DFT results

PET-OMAD-S (machine-learned potential) predicts that In2AlAsSb2 (space group Imm2) has a formation energy from the elements of -0.13 eV atom⁻¹.
WC predicts that ScInN2 (space group P-1) has a formation energy from the elements of -1.15 eV atom⁻¹.
rVV10 predicts that Ti3ReS7Te (space group P3m1) has a formation energy from the elements of -0.99 eV atom⁻¹.
AM05 predicts that TaNbRu2 (space group P4/mmm) has a formation energy from the elements of -0.25 eV atom⁻¹.
PET-OMat-S (machine-learned potential) gives TiTaSi2 (space group P4/mmm) a formation energy from the elements of -0.28 eV atom⁻¹.
DFT (r2SCAN) gives PbLa2TiO6 (space group R-3) a formation energy from the elements of -3.10 eV atom⁻¹.
DFT-PBE gives InGaSbCl (space group P3m1) (remark: doubtful: it includes the strain energy of another functional's geometry) a formation energy from the elements of -0.23 eV atom⁻¹.
DFT (LDA) gives ScGa2AlO6 (space group Cm) (remark: doubtful: it includes the strain energy of another functional's geometry) a formation energy from the elements of -2.81 eV atom⁻¹.
DFT (r2SCAN) predicts that Mo4IrPt2Ag (space group Pmm2) has a formation energy from the elements of -0.10 eV atom⁻¹.
DFT-PBE gives Ta3NbS10 (space group P4mm) a formation energy from the elements of -0.54 eV atom⁻¹.
DFT-PBE predicts that La2Mn10Ni (space group I4/mmm) has a formation energy from the elements of 0.26 eV atom⁻¹.
DFT (LDA) gives TaGe2 (space group P6222) (remark: doubtful: it includes the strain energy of another functional's geometry) a formation energy from the elements of -0.31 eV atom⁻¹.
DFT-PBEsol predicts that Pb2TiVO6 (space group P4/mmm) has a formation energy from the elements of -2.17 eV atom⁻¹.
MACE-MPA-0 (machine-learned potential) predicts that Ir3Cu3Al2 (space group R-3m) has a formation energy from the elements of -0.16 eV atom⁻¹.
SevenNet-0 (machine-learned potential) predicts that HfTaWN3 (space group Imm2) (remark: doubtful: it relaxed to a cell whose proportions differ from the given one's by over 8%) has a formation energy from the elements of -0.88 eV atom⁻¹.
WC predicts that Cs2O6BrCl (space group Cm) (remark: doubtful: it includes the strain energy of another functional's geometry) has a formation energy from the elements of -0.75 eV atom⁻¹.